First-principles data

When a Mg–Ca defect pair (Mg_{Al}–Ca_{Al}) in AlN (charge -1, spin 1/2, about Cs symmetry, nucleus: Al with 4 N at 1.86 to 1.89 Å, 1.86 Å from the atom with the most spin, mean of 2 alike) is calculated with r2SCAN on HSE06 geometries, the quadrupole coupling constant CQ(²⁷Al) is -3.86 MHz and the site spin magnetisation (Voronoi-cell integration) is -0.004 electrons.